GFN1-xTB (tight binding) predicts that a neutral S vacancy defect (Vac_{S}) (site 4 of 10) in monoclinic NbTi2Mo2S10 in Cm (30-atom supercell) has an electronic DOS in a window of about ±0.4 eV centered on the Fermi energy of 0.789 states/eV per atom.
DFT-LDA predicts that the (100) orthorhombic ordered Mg0.5Zn0.5O surface in Pmma (slab thickness = 19.1 Å) has an ionization energy of 5.50 eV.
r2SCAN+rVV10 gives a C-for-O substitution (C_{O}) (site 1 of 3) in trigonal Ba5Co5O14 in P-3m1 (1/14 substitution) a net magnetic moment of the simulation cell (spin only) of 11 μB and a largest atomic spin magnetic moment of 2.909 μB.
DFT (r2SCAN) gives a F-for-O substitution (F_{O}) (next to 2 Ru) in tetragonal Ca2Ru2O7 in I4_1/amd (1/28 substitution) an a-axis lattice constant of 7.207 Å, a lattice parameter c of 10.16 Å, a mean distance between the dopant and its 2 nearest neighbours of 2.110 Å and a change in cell volume per atom of 0.505 %.